Computed values

C3 Cs1 N3 Ni1 S3 (P2_1/c) by r2SCAN -> Pugh's ductility index (B/G) 2.18, vl 3.18 km s⁻¹, shear wave velocity 1.70 km s⁻¹, average sound speed v_avg 1.90 km s⁻¹, θD 204 K, minimum lattice thermal conductivity κ_min 0.48 W/mK
PdTeO4 (Pbcn) by r2SCAN -> slope of Eg versus pressure -0.1 meV/GPa, calculated dE_g/d ln V 0.01 eV, calculated aV (lowest direct gap) 0.42 eV, logarithmic derivative of the magnetic moment with respect to volume 0.21, hydrostatic bulk modulus 164 GPa